Relaxed structures from a DFT study of Mo on Al's site near the interface of amorphous Al2O3 on amorphous InGaZnO4

They can include metastable forms and reference structures, such as a clean host or a free molecule. Learned potentials proposed many of the starting structures, and made any amorphous part.

A periodic cell (Al51Ga20In20MoO158Zn20, charge +1), relaxed in r2SCAN:
270
Lattice="11 0 0 0 11 0 0 0 25.6374" pbc="T T T"
O 7.6 9.592 0.136
O 0.245 9.931 0.23
Ga 8.403 3.688 0.3
In 2.609 4.014 0.496
Zn 6.87 0.287 0.671
Zn 3.541 0.58 0.684
In 3.541 7.598 1.031
O 8.993 5.269 1.12
O 3.973 5.517 1.12
O 6.414 7.177 1.146
O 1.391 7.733 1.1
In 9.391 9.078 1.071
O 5.835 3.196 1.246
Ga 5.773 5.139 1.245
In 10.962 6.135 1.154
O 3.086 2.262 1.632
O 9.14 2.599 1.619
O 3.354 9.823 1.566
Zn 0.05 2.867 1.669
O 0.441 0.932 1.762
Zn 1.47 9.712 1.823
O 0.997 4.472 2.145
O 5.772 0.265 2.308
O 9.682 7.502 2.52
O 8.835 10.524 2.541
Ga 5.825 2.062 2.645
O 6.415 5.404 3
Zn 8.504 5.774 3.004
O 4.364 7.679 3.011
Ga 10.408 0.274 3.138
Ga 2.858 2.009 3.433
Zn 8.887 2.804 3.527
O 0.445 9.692 3.496
In 4.333 9.868 3.46
O 1.118 6.69 3.662
O 7.208 1.987 3.844
O 4.614 2.626 3.939
Ga 1.352 4.847 3.968
Ga 10.791 7.941 3.951
O 2.919 0.32 4.09
Zn 5.025 4.634 4.163
Zn 2.946 7.091 4.232
O 1.614 2.973 4.329
O 9.386 4.48 4.274
In 6.095 7.294 4.284
In 7.487 10.874 4.25
O 6.104 9.353 4.399
O 10.105 1.403 4.548
O 3.218 5.152 4.562
O 7.984 6.84 5.002
Zn 1.663 10.134 5.023
O 3.054 8.801 5.096
Ga 5.693 2.324 5.585
Zn 0.095 2.889 5.64
O 6.213 4.108 5.629
O 10.707 8.069 5.743
O 8.823 10.062 5.656
O 0.844 4.866 5.87
O 6.595 0.818 6
In 8.319 4.93 5.993
O 5.092 6.754 6.09
In 2.76 4.012 6.39
O 4.088 2.274 6.59
In 9.838 0.491 6.734
Zn 0.331 6.496 6.731
In 8.746 8.192 6.663
O 0.915 10.697 6.729
In 3.949 8.252 6.932
Zn 2.714 0.865 7.11
O 9.693 2.607 7.058
O 1.461 2.494 7.165
O 4.178 10.345 7.332
Zn 5.665 5.347 7.399
O 9.456 6.227 7.382
O 1.823 7.612 7.575
O 7.45 4.44 7.842
O 7.025 8.747 7.792
In 6.409 10.779 7.759
Ga 0.862 9.208 7.859
O 3.983 4.478 8.019
O 8.441 0.389 8.365
In 8.057 2.552 8.547
Ga 4.363 2.682 8.542
O 10.151 8.885 8.465
O 6.038 1.873 8.62
In 0.24 3.046 8.789
Zn 8.571 5.523 9.04
O 3.308 1.133 9.1
O 4.213 8.272 9.061
Ga 3.871 10.163 9.23
O 5.917 6.071 9.283
O 1.953 9.706 9.337
O 10.932 1.049 9.379
Zn 2.257 7.541 9.561
O 9.465 3.826 9.662
In 6.317 8.108 9.657
O 5.67 10.383 9.872
Zn 1.623 0.492 10.034
O 1.673 3.898 10.011
Ga 9.99 7.926 10.068
O 8.319 7.076 10.218
Ga 4.682 5.253 10.342
In 9.361 0.177 10.386
O 4.515 3.382 10.383
O 0.475 6.917 10.369
Zn 6.001 1.344 10.544
O 7.933 1.705 10.649
O 3.184 6.363 10.773
Ga 2.851 2.997 11.19
O 9.749 9.354 11.271
O 2.139 1.379 11.632
In 1.193 5.327 11.603
In 9.151 3.015 11.712
O 3.409 9.337 11.78
O 5.415 5.898 12.021
Zn 7.5 6.348 11.965
Ga 4.222 7.483 11.961
O 5.916 8.438 11.972
O 5.184 1.21 12.254
O 10.979 3.636 12.292
Zn 5.045 10.303 12.307
O 10.066 0.994 12.468
O 8.12 4.638 12.452
O 2.804 4.19 12.568
Ga 0.867 1.252 12.923
Ga 9.805 8.933 13.078
O 8.312 7.768 13.242
Ga 2.293 9.119 13.263
Zn 4.346 4.859 13.423
O 0.548 8.278 13.389
O 3.245 7.364 13.491
O 0.551 5.615 13.629
Ga 5.952 2.015 13.671
O 7.817 2.197 13.739
Ga 6.693 8.448 13.783
O 1.496 10.751 13.817
O 5.876 3.818 14.017
Al 0.049 3.993 14.087
Al 7.73 4.088 14.079
O 6.269 10.205 14.053
O 0.77 2.364 14.35
Al 0.646 6.995 14.625
O 9.517 9.986 14.558
In 9.332 1.102 14.757
O 9.409 3.818 14.863
O 7.448 5.601 15.062
O 3.094 9.258 15.074
O 5.726 7.627 15.231
O 4.117 5.708 15.323
Al 3.628 7.53 15.303
O 5.337 1.46 15.368
O 10.21 7.272 15.597
Al 1.908 10.467 15.551
O 1.968 6.785 15.729
Al 6.198 10.941 15.658
O 3.053 3.39 15.767
Al 5.807 5.732 15.836
O 0.673 4.256 15.998
Al 2.451 5.051 16.046
Al 8.654 6.517 16.031
Al 9.828 9.014 16.042
Al 1.383 2.508 16.06
O 7.842 0.335 16.209
O 2.228 0.989 16.282
O 8.182 8.274 16.34
O 0.472 9.697 16.343
Al 4.595 2.782 16.37
O 10.503 1.882 16.526
Al 9.788 3.586 16.677
O 5.723 4.134 16.774
O 5.539 9.775 16.798
Al 6.514 8.241 16.932
O 8.932 5.181 17.2
O 8.055 2.849 17.252
O 3.955 7.686 17.281
O 6.637 6.416 17.387
Al 7.261 4.373 17.618
O 2.744 10.195 17.736
Al 7.9 1.182 17.759
O 2.516 5.215 17.824
Al 4.192 9.331 17.841
O 4.284 1.961 17.892
O 1.542 2.595 18.035
Al 2.635 1.066 18.116
Al 1 9.609 18.05
Al 2.732 6.882 18.314
O 10.33 3.545 18.491
O 1.381 7.971 18.546
O 10.189 9.117 18.525
O 6.48 0.579 18.641
Al 10.876 1.803 18.61
Al 1.179 4.31 18.653
O 6.745 8.532 18.719
O 0.86 0.219 18.825
O 9.306 0.84 18.765
O 0.15 5.763 18.921
Al 7.218 6.823 19.149
Al 9.472 5.076 19.198
O 7.458 4.782 19.336
O 8.957 6.862 19.314
Al 10.708 7.468 19.257
Al 5.102 1.561 19.436
O 4.564 9.386 19.643
Al 9.479 10.314 19.633
Al 6.386 10.017 19.773
O 3.348 0.938 19.873
O 3.48 6.748 19.927
O 1.941 4.241 20.345
O 0.453 1.937 20.428
O 5.937 2.876 20.435
O 5.976 6.444 20.386
O 7.992 10.188 20.499
Al 0.963 0.213 20.706
Al 4.849 7.812 20.729
Al 6.178 4.679 20.777
O 5.593 0.408 20.88
O 9.758 4.736 20.929
O 2.091 9.78 20.875
Al 3.759 10.539 20.927
O 0.103 7.513 20.989
Al 2.965 5.509 21.073
O 10.439 10.377 21.069
Al 1.302 3.01 21.466
O 6.18 8.835 21.51
Al 6.627 1.732 21.732
O 4.412 4.683 21.769
Al 0.054 5.803 21.776
Al 1.652 8.184 21.776
O 3.632 8.177 22.032
O 1.808 6.294 22.14
Al 7.595 9.664 22.136
O 8.262 2.403 22.201
O 7.17 4.846 22.321
Al 8.902 4.21 22.398
O 0.982 0.485 22.524
O 2.684 2.466 22.506
O 0.424 3.978 22.617
O 3.858 10.971 22.734
Al 4.143 3.346 22.911
Al 10.589 10.263 22.859
O 7.12 0.224 23.003
O 9.043 9.089 22.983
O 5.563 2.272 23.101
O 9.816 5.956 23.07
Al 2.443 0.858 23.308
O 0.718 8.858 23.265
Al 5.389 0.135 23.667
Al 6.599 5.71 23.743
Al 9.352 7.489 23.732
Al 4.161 8.173 23.678
Al 8.599 1.624 23.794
O 5.246 6.803 24.011
O 9.968 0.532 24.154
O 9.312 3.559 24.186
O 7.673 7.067 24.161
O 5.374 9.408 24.237
Al 0.105 3.923 24.319
O 4.104 3.539 24.664
O 2.796 8.189 24.731
O 2.132 0.54 24.968
Al 1.011 8.44 25.014
Al 5.726 2.717 25.078
O 6.666 4.582 25.136
O 7.498 1.998 25.173
O 1.017 5.148 25.189
O 10.26 7.672 25.241
O 5.176 0.93 25.253
O 0.559 2.571 25.347
Mo 6.434 8.075 25.292
Al 0.415 0.754 25.5

A periodic cell (Al51Ga20In20MoO158Zn20, charge +1), relaxed in r2SCAN:
270
Lattice="11 0 0 0 11 0 0 0 25.6374" pbc="T T T"
O 7.587 9.587 0.108
O 0.239 9.924 0.215
Ga 8.402 3.695 0.29
In 2.6 4.01 0.484
Zn 6.888 0.284 0.685
Zn 3.523 0.583 0.681
In 3.524 7.593 1.031
In 9.377 9.07 1.037
O 8.976 5.275 1.129
O 3.96 5.514 1.108
O 1.377 7.733 1.105
O 5.807 3.192 1.24
Ga 5.758 5.134 1.234
In 10.948 6.135 1.165
O 6.382 7.193 1.155
O 3.064 2.261 1.636
O 9.15 2.606 1.603
O 3.337 9.83 1.57
O 0.434 0.928 1.739
Zn 0.06 2.867 1.653
Zn 1.449 9.715 1.82
O 0.99 4.476 2.15
O 5.796 0.26 2.346
O 9.648 7.52 2.517
O 8.794 10.553 2.461
Ga 5.808 2.075 2.646
O 6.386 5.399 2.992
Zn 8.479 5.793 3.008
O 4.312 7.67 3.013
Ga 10.365 0.277 3.085
Ga 2.824 2.017 3.437
Zn 8.877 2.84 3.501
O 0.404 9.706 3.488
In 4.279 9.86 3.476
O 1.06 6.697 3.671
O 7.207 2.02 3.822
O 4.585 2.628 3.936
Ga 1.327 4.856 3.975
Ga 10.745 7.963 3.955
O 2.878 0.328 4.092
In 7.396 10.872 4.148
Zn 4.991 4.634 4.153
Zn 2.891 7.095 4.227
O 1.59 2.987 4.345
O 9.384 4.499 4.279
In 6.04 7.276 4.279
O 6.045 9.33 4.406
O 10.105 1.422 4.493
O 3.19 5.162 4.566
O 7.938 6.825 4.987
Zn 1.614 10.156 5.031
O 2.988 8.804 5.092
O 8.766 10.039 5.513
Ga 5.646 2.34 5.586
O 6.183 4.118 5.625
Zn 0.079 2.95 5.656
O 10.65 8.095 5.752
O 6.502 0.793 5.918
O 0.835 4.902 5.889
In 8.301 4.921 5.998
O 5.05 6.771 6.101
In 2.743 4.037 6.418
In 9.77 0.53 6.517
O 4.059 2.29 6.611
In 8.669 8.2 6.601
Zn 0.287 6.526 6.743
O 0.838 10.724 6.723
In 3.88 8.259 6.928
O 9.652 2.632 7
Zn 2.668 0.897 7.137
O 1.43 2.517 7.18
O 4.11 10.36 7.313
Zn 5.646 5.367 7.405
O 9.411 6.272 7.392
O 1.744 7.666 7.596
In 6.336 10.778 7.685
O 7.428 4.442 7.84
O 7.015 8.763 7.784
Ga 0.803 9.272 7.901
O 3.977 4.489 8.032
O 8.407 0.399 8.157
In 8.056 2.546 8.528
O 6.042 1.863 8.617
Ga 4.368 2.691 8.568
O 10.099 9.015 8.597
In 0.224 3.036 8.823
O 4.18 8.29 9.043
O 3.295 1.141 9.121
Zn 8.552 5.509 9.052
Ga 3.848 10.183 9.222
O 5.904 6.09 9.282
O 1.929 9.734 9.356
O 10.929 1.074 9.484
Zn 2.243 7.566 9.571
O 9.431 3.791 9.659
In 6.293 8.121 9.659
O 5.677 10.369 9.804
O 1.686 3.884 10.01
In 9.326 10.935 10.023
Zn 1.617 0.49 10.118
Ga 9.979 7.896 10.129
O 8.307 7.063 10.23
O 4.525 3.396 10.386
Ga 4.679 5.264 10.355
O 0.472 6.9 10.362
Zn 6.075 1.257 10.538
O 8.028 1.519 10.584
O 3.186 6.388 10.771
Ga 2.867 2.991 11.199
O 9.75 9.361 11.297
In 1.196 5.314 11.6
O 2.156 1.385 11.688
In 9.165 2.849 11.736
O 3.391 9.354 11.797
O 5.425 5.915 12.024
Zn 7.522 6.283 11.973
Ga 4.22 7.497 11.965
O 5.899 8.468 11.955
O 5.204 1.211 12.227
O 10.946 3.664 12.26
O 8.11 4.541 12.401
Zn 5.007 10.314 12.375
O 2.829 4.217 12.541
O 10.094 1.043 12.726
Ga 0.912 1.264 13.018
Ga 9.797 8.944 13.105
O 8.309 7.747 13.223
Ga 2.291 9.118 13.293
Zn 4.345 4.883 13.433
O 0.547 8.277 13.399
O 3.253 7.364 13.499
O 0.593 5.608 13.643
Ga 5.927 2.03 13.666
O 7.783 2.182 13.746
Ga 6.695 8.435 13.762
O 1.524 10.749 13.875
O 5.866 3.831 14.022
Al 0.055 3.992 14.048
Al 7.742 4.061 14.058
O 6.255 10.189 14.053
O 0.957 2.494 14.338
Al 0.659 6.991 14.636
O 9.496 9.937 14.606
In 9.31 1.068 14.77
O 9.433 3.804 14.842
O 7.468 5.582 15.045
O 3.13 9.253 15.089
O 5.743 7.616 15.223
O 4.127 5.71 15.335
Al 3.649 7.525 15.313
O 5.317 1.451 15.358
O 10.223 7.246 15.61
Al 1.948 10.454 15.603
O 1.981 6.793 15.743
Al 6.186 10.935 15.652
O 3.072 3.41 15.812
Al 5.826 5.706 15.823
Al 8.662 6.497 16.031
Al 1.412 2.526 16.072
O 0.67 4.269 16.087
Al 2.455 5.061 16.071
Al 9.844 8.982 16.08
O 7.824 0.325 16.211
O 2.249 0.998 16.297
Al 4.604 2.774 16.381
O 8.195 8.243 16.364
O 0.495 9.671 16.355
O 10.533 1.873 16.486
Al 9.829 3.584 16.66
O 5.744 4.114 16.77
O 5.548 9.766 16.799
Al 6.52 8.225 16.927
O 8.076 2.829 17.242
O 8.938 5.161 17.198
O 3.972 7.68 17.293
O 6.64 6.399 17.379
Al 7.28 4.346 17.613
O 2.752 10.184 17.724
Al 7.904 1.169 17.758
O 2.536 5.219 17.847
Al 4.205 9.324 17.845
O 4.3 1.95 17.902
Al 2.646 1.063 18.124
O 1.551 2.582 18.056
Al 1.01 9.593 18.061
Al 2.747 6.883 18.327
O 10.331 3.523 18.495
O 10.187 9.098 18.512
Al 10.887 1.791 18.615
Al 1.176 4.308 18.63
O 1.39 7.962 18.568
O 6.489 0.567 18.651
O 9.318 0.819 18.75
O 6.743 8.517 18.72
O 0.868 0.203 18.831
O 0.145 5.752 18.912
Al 7.218 6.806 19.14
Al 9.472 5.057 19.193
O 7.46 4.761 19.332
O 8.955 6.845 19.317
Al 10.706 7.45 19.256
Al 5.11 1.546 19.444
O 4.568 9.378 19.648
Al 9.482 10.297 19.626
Al 6.392 10.004 19.773
O 3.357 0.922 19.878
O 3.489 6.744 19.94
O 1.931 4.239 20.341
O 0.45 1.919 20.436
O 5.938 2.862 20.444
O 5.982 6.431 20.386
O 7.998 10.176 20.5
Al 0.964 0.198 20.708
Al 4.856 7.801 20.734
Al 6.182 4.667 20.772
O 5.601 0.394 20.889
O 9.758 4.719 20.927
O 2.093 9.768 20.877
Al 3.763 10.523 20.933
O 0.101 7.497 20.989
Al 2.965 5.497 21.07
O 10.442 10.355 21.063
Al 1.3 3.006 21.458
O 6.186 8.822 21.517
Al 6.626 1.72 21.736
O 4.412 4.669 21.767
Al 0.058 5.787 21.771
Al 1.652 8.17 21.772
O 3.635 8.177 22.033
O 1.812 6.286 22.14
Al 7.597 9.656 22.138
O 8.259 2.391 22.204
O 7.169 4.833 22.321
Al 8.899 4.198 22.395
O 0.978 0.465 22.528
O 2.681 2.454 22.497
O 0.43 3.974 22.615
O 3.86 10.964 22.74
Al 4.14 3.332 22.905
Al 10.589 10.246 22.854
O 7.124 0.214 23.015
O 9.045 9.078 22.983
O 5.559 2.252 23.109
O 9.818 5.943 23.067
Al 2.441 0.848 23.302
O 0.716 8.841 23.262
Al 5.388 0.127 23.677
Al 6.598 5.702 23.738
Al 9.351 7.475 23.725
Al 4.154 8.164 23.678
Al 8.584 1.602 23.793
O 5.244 6.794 24.003
O 9.963 0.523 24.152
O 9.309 3.559 24.185
O 7.673 7.055 24.162
O 5.361 9.401 24.243
Al 0.101 3.926 24.313
O 4.097 3.527 24.658
O 2.79 8.175 24.734
O 2.128 0.535 24.963
Al 1.004 8.429 25.01
Al 5.718 2.704 25.078
O 6.661 4.58 25.138
O 7.494 1.995 25.176
O 1.004 5.15 25.195
O 10.256 7.659 25.235
O 5.176 0.917 25.271
O 0.564 2.571 25.333
Mo 6.422 8.064 25.284
Al 0.408 0.75 25.481

A periodic cell (Al51Ga20In20MoO158Zn20, charge +2, net moment 1 μB), relaxed in r2SCAN:
270
Lattice="11 0 0 0 11 0 0 0 25.6374" pbc="T T T"
O 7.67 9.576 0.087
O 0.286 9.936 0.215
Ga 8.408 3.698 0.284
In 2.571 3.948 0.462
Zn 6.901 0.287 0.668
Zn 3.616 0.519 0.705
O 5.918 7.506 0.989
O 8.965 5.298 1.085
O 3.92 5.48 1.102
In 10.946 6.114 1.144
O 1.342 7.736 1.136
In 9.47 9.085 1.098
O 5.82 3.147 1.227
Ga 5.694 5.042 1.214
In 3.442 7.534 1.196
O 3.092 2.23 1.614
O 9.132 2.611 1.596
O 3.35 9.747 1.578
O 0.443 0.924 1.744
Zn 0.036 2.857 1.679
Zn 1.475 9.778 1.843
O 0.976 4.465 2.144
O 5.627 0.257 2.16
O 9.683 7.49 2.528
O 8.822 10.518 2.532
Ga 5.78 2.006 2.629
O 6.389 5.5 2.885
Zn 8.478 5.78 2.976
Ga 10.397 0.288 3.128
O 4.331 7.652 3.12
Ga 2.851 2 3.416
Zn 8.842 2.803 3.51
O 0.425 9.696 3.498
In 4.351 9.861 3.467
O 1.151 6.685 3.683
O 7.182 1.912 3.794
O 4.605 2.629 3.923
O 2.907 0.299 4.043
Ga 1.343 4.83 3.967
Ga 10.811 7.921 3.954
Zn 5.032 4.658 4.124
O 9.319 4.494 4.235
O 1.601 2.947 4.313
In 6.095 7.337 4.328
O 6.17 9.403 4.34
Zn 2.943 7.074 4.391
In 7.604 10.896 4.388
O 10.047 1.441 4.48
O 3.214 5.122 4.57
O 7.973 6.864 5.016
Zn 1.66 10.132 5.017
O 3.071 8.826 5.16
Ga 5.681 2.326 5.575
Zn 0.072 2.785 5.628
O 6.222 4.109 5.564
O 10.719 8.041 5.746
O 8.912 10.106 5.793
O 0.806 4.818 5.854
O 6.61 0.849 6.047
In 8.306 4.942 5.979
O 5.076 6.753 6.101
In 2.734 3.967 6.372
O 4.078 2.246 6.575
Zn 0.325 6.453 6.723
In 8.759 8.19 6.694
O 0.972 10.657 6.754
In 9.921 0.418 7.045
In 3.974 8.253 6.989
Zn 2.728 0.829 7.13
O 9.684 2.547 7.092
O 1.441 2.452 7.155
Zn 5.646 5.338 7.404
O 9.448 6.217 7.382
O 4.198 10.336 7.396
O 1.844 7.548 7.582
O 7.432 4.435 7.816
O 6.998 8.741 7.788
Ga 0.9 9.142 7.848
In 6.376 10.787 7.803
O 3.964 4.459 7.987
O 10.17 8.886 8.448
O 8.365 0.359 8.485
Ga 4.338 2.678 8.536
O 6.011 1.879 8.634
In 8.025 2.554 8.556
In 0.22 3.05 8.773
Zn 8.546 5.524 9.034
O 3.282 1.133 9.11
O 4.217 8.257 9.109
O 10.864 0.989 9.265
O 5.915 6.053 9.289
O 1.947 9.679 9.345
Ga 3.859 10.146 9.307
Zn 2.253 7.507 9.576
O 9.45 3.833 9.653
In 6.327 8.097 9.668
O 5.652 10.393 9.935
Zn 1.566 0.483 9.977
O 1.65 3.89 9.998
Ga 9.992 7.941 10.07
O 8.318 7.086 10.211
O 4.498 3.376 10.377
Ga 4.688 5.242 10.366
O 0.465 6.915 10.37
In 9.318 0.214 10.47
Zn 5.966 1.397 10.566
O 7.896 1.766 10.68
O 3.178 6.34 10.791
Ga 2.831 2.98 11.172
O 9.747 9.361 11.276
O 2.075 1.371 11.576
In 1.193 5.323 11.606
In 9.137 3.065 11.712
O 3.428 9.338 11.762
O 5.41 5.889 12.034
Zn 7.498 6.375 11.978
Ga 4.228 7.477 11.964
O 5.933 8.417 11.98
O 5.158 1.22 12.275
O 10.974 3.642 12.296
Zn 5.083 10.303 12.274
O 10.056 1.007 12.433
O 8.115 4.67 12.473
O 2.795 4.159 12.564
Ga 0.854 1.254 12.909
Ga 9.815 8.936 13.085
Ga 2.306 9.129 13.248
O 8.322 7.775 13.257
Zn 4.333 4.837 13.426
O 0.558 8.286 13.383
O 3.243 7.378 13.488
O 0.566 5.616 13.633
Ga 5.954 2.017 13.68
O 7.821 2.207 13.748
Ga 6.701 8.455 13.794
O 1.501 10.759 13.796
O 5.874 3.82 14.03
Al 0.047 3.998 14.092
Al 7.726 4.097 14.092
O 6.284 10.213 14.051
O 0.733 2.346 14.353
Al 0.656 7.005 14.62
O 9.531 10.005 14.557
In 9.333 1.119 14.771
O 9.408 3.831 14.87
O 7.447 5.607 15.076
O 3.096 9.27 15.071
O 5.727 7.633 15.236
O 4.114 5.714 15.315
Al 3.627 7.54 15.3
O 5.344 1.465 15.377
Al 1.902 10.476 15.528
O 10.218 7.285 15.59
O 1.97 6.793 15.733
Al 6.206 10.946 15.657
O 3.051 3.391 15.757
Al 5.802 5.739 15.836
O 0.676 4.255 15.992
Al 2.452 5.056 16.04
Al 8.665 6.527 16.024
Al 9.834 9.025 16.041
Al 1.382 2.507 16.057
O 7.848 0.344 16.214
O 2.226 0.988 16.28
O 8.187 8.281 16.34
O 0.482 9.703 16.34
Al 4.597 2.792 16.365
O 10.502 1.89 16.541
Al 9.792 3.599 16.68
O 5.719 4.145 16.779
O 5.549 9.783 16.802
Al 6.517 8.244 16.93
O 8.945 5.199 17.205
O 8.059 2.871 17.252
O 3.959 7.695 17.277
O 6.637 6.42 17.394
Al 7.261 4.396 17.613
Al 7.905 1.203 17.755
O 2.518 5.218 17.819
Al 4.198 9.336 17.837
O 2.755 10.208 17.762
O 4.283 1.976 17.89
O 1.547 2.596 18.034
Al 1.013 9.615 18.046
Al 2.641 1.074 18.111
Al 2.738 6.886 18.306
O 10.342 3.558 18.491
O 10.197 9.123 18.517
O 6.481 0.601 18.636
Al 10.879 1.811 18.602
O 1.389 7.976 18.552
Al 1.189 4.311 18.653
O 6.743 8.538 18.72
O 0.85 0.22 18.828
O 9.303 0.859 18.772
O 0.17 5.768 18.957
Al 7.228 6.832 19.146
Al 9.479 5.085 19.19
O 7.465 4.795 19.336
O 8.967 6.872 19.311
Al 10.713 7.478 19.254
Al 5.101 1.581 19.429
Al 9.499 10.326 19.621
O 4.58 9.396 19.65
Al 6.395 10.045 19.739
O 3.359 0.951 19.875
O 3.507 6.749 19.913
O 1.97 4.228 20.338
O 0.457 1.939 20.432
O 5.948 2.894 20.429
O 6.001 6.461 20.403
O 8 10.175 20.466
Al 0.96 0.218 20.705
Al 4.868 7.822 20.727
Al 6.198 4.697 20.776
O 5.619 0.42 20.882
O 9.755 4.737 20.922
O 2.085 9.781 20.862
Al 3.75 10.539 20.907
O 0.088 7.531 20.995
Al 2.984 5.508 21.052
O 10.433 10.386 21.08
Al 1.321 3.007 21.459
O 6.186 8.834 21.562
Al 6.651 1.749 21.695
Al 0.062 5.799 21.743
Al 1.646 8.181 21.749
O 4.431 4.692 21.772
O 3.616 8.171 22.015
O 1.812 6.292 22.105
Al 7.63 9.665 22.099
O 8.274 2.403 22.194
O 7.193 4.86 22.338
Al 8.924 4.2 22.393
O 1 0.473 22.532
O 2.699 2.459 22.504
O 0.428 3.97 22.602
O 3.86 10.948 22.715
Al 4.159 3.342 22.894
Al 10.615 10.261 22.866
O 7.159 0.208 23.003
O 9.058 9.079 22.98
O 5.569 2.239 23.074
O 9.847 5.951 23.064
Al 2.463 0.853 23.311
O 0.75 8.841 23.278
Al 5.405 0.174 23.594
Al 4.12 8.16 23.65
Al 9.437 7.496 23.716
Al 8.598 1.597 23.778
Al 6.65 5.721 23.76
O 5.329 6.88 23.965
O 9.984 0.53 24.156
O 9.318 3.564 24.182
O 5.336 9.413 24.236
Al 0.11 3.93 24.303
O 7.771 7.055 24.257
O 4.125 3.529 24.648
O 2.853 8.115 24.812
O 2.177 0.54 24.979
Al 1.049 8.427 25.035
Al 5.72 2.673 25.062
Mo 6.487 8.176 25.148
O 5.194 0.9 25.2
O 7.5 1.997 25.154
O 6.652 4.611 25.156
O 1.018 5.153 25.179
O 10.293 7.68 25.244
O 0.595 2.583 25.338
Al 0.452 0.761 25.488
